DFT results

At the r2SCAN+rVV10 shifted to the HSE06 gap level, Cu2In2Te3S (space group #5) shows a long-wavelength limit of the optical refractive index n_∞ of 3.15, a high-frequency dielectric constant of 9.93, a refractive index at a wavelength of 589 nm of 3.86, a birefringence in the long-wavelength limit of 0.132, a refractive-index anisotropy at 589 nm of 0.170 and a direct absorption edge (α = 1 μm⁻¹) of 1.03 eV.

According to r2SCAN+U shifted to the HSE06 gap, Ca2TaMoO6 (space group #11) has a long-wavelength limit of the optical refractive index n_∞ of 2.24, a high-frequency dielectric constant of 5.00, a refractive index at a wavelength of 589 nm of 2.41, a birefringence in the long-wavelength limit of 0.092, a refractive-index anisotropy at 589 nm of 0.171 and a direct absorption edge (α = 1 μm⁻¹) of 2.53 eV.

At the r2SCAN+U+rVV10 shifted to the HSE06 gap level, YMnInBr6 (space group #163) shows a long-wavelength limit of the optical refractive index n_∞ of 1.97, a high-frequency dielectric constant of 3.88, a refractive index at a wavelength of 589 nm of 2.05, a birefringence in the long-wavelength limit of 0.001, a refractive-index anisotropy at 589 nm of 0.004 and a reciprocal dispersive power of 17.

At the r2SCAN shifted to the HSE06 gap level, ZnS (space group P3m1) shows a long-wavelength limit of the optical refractive index n_∞ of 2.28, a high-frequency dielectric constant of 5.21, a refractive index at a wavelength of 589 nm of 2.37, a birefringence in the long-wavelength limit of 0.003, a refractive-index anisotropy at 589 nm of 0.004 and a reciprocal dispersive power of 20. Experimentally, ZnS (phase not stated) has a refractive index of 2.356 (298 K) and an electronic permittivity of 5.2. Experimentally, ZnS (wurtzite, P63mc) has a size of the birefringence of 0.004 (single crystal, at 1400 nm).

At the r2SCAN+rVV10 shifted to the HSE06 gap level, C10H6Cl6HgN2 (space group #117) shows a long-wavelength limit of the optical refractive index n_∞ of 1.82, a high-frequency dielectric constant of 3.31, a refractive index at a wavelength of 589 nm of 1.87, a birefringence in the long-wavelength limit of 0.217, a refractive-index anisotropy at 589 nm of 0.240 and a reciprocal dispersive power of 25.

According to r2SCAN+rVV10 shifted to the HSE06 gap, α-Bi2O2(SeO3) has a long-wavelength limit of the optical refractive index n_∞ of 2.18, a high-frequency dielectric constant of 4.75, a refractive index at a wavelength of 589 nm of 2.25, a birefringence in the long-wavelength limit of 0.065, a refractive-index anisotropy at 589 nm of 0.074 and a reciprocal dispersive power of 23.

According to r2SCAN shifted to the HSE06 gap, Na2Si2O5 (space group #14) has a long-wavelength limit of the optical refractive index n_∞ of 1.51, a high-frequency dielectric constant of 2.27, a refractive index at a wavelength of 589 nm of 1.52, a birefringence in the long-wavelength limit of 0.019, a refractive-index anisotropy at 589 nm of 0.019 and a reciprocal dispersive power of 74. Experiment gives it a refractive index of 1.515 (monoclinic, at 589 nm, greatest principal value).

At the r2SCAN shifted to the HSE06 gap level, YGe2NbO8 (space group #119) shows a long-wavelength limit of the optical refractive index n_∞ of 2.01, a high-frequency dielectric constant of 4.05, a refractive index at a wavelength of 589 nm of 2.06, a birefringence in the long-wavelength limit of 0.110, a refractive-index anisotropy at 589 nm of 0.113 and a reciprocal dispersive power of 31.

At the r2SCAN+rVV10 shifted to the HSE06 gap level, NaPbYBr6 (space group P-31c) shows a long-wavelength limit of the optical refractive index n_∞ of 1.97, a high-frequency dielectric constant of 3.88, a refractive index at a wavelength of 589 nm of 2.04, a birefringence in the long-wavelength limit of 0.015, a refractive-index anisotropy at 589 nm of 0.015 and a reciprocal dispersive power of 19.

According to r2SCAN+U+rVV10 shifted to the HSE06 gap, MgNiCo5O12 (space group P1) has a long-wavelength limit of the optical refractive index n_∞ of 2.68, a high-frequency dielectric constant of 7.17, a refractive index at a wavelength of 589 nm of 3.01, a birefringence in the long-wavelength limit of 0.551, a refractive-index anisotropy at 589 nm of 0.730 and a direct absorption edge (α = 1 μm⁻¹) of 2.55 eV.

According to r2SCAN shifted to the HSE06 gap, PbHoCuSe3 (space group #62) has a long-wavelength limit of the optical refractive index n_∞ of 3.06, a high-frequency dielectric constant of 9.35, a refractive index at a wavelength of 589 nm of 3.54, a birefringence in the long-wavelength limit of 0.103, a refractive-index anisotropy at 589 nm of 0.217 and a direct absorption edge (α = 1 μm⁻¹) of 2.20 eV.

At the r2SCAN+U shifted to the HSE06 gap level, SrFe3(P2O7)2 (space group #14) shows a long-wavelength limit of the optical refractive index n_∞ of 1.70, a high-frequency dielectric constant of 2.90, a refractive index at a wavelength of 589 nm of 1.72, a birefringence in the long-wavelength limit of 0.016, a refractive-index anisotropy at 589 nm of 0.016 and a reciprocal dispersive power of 59.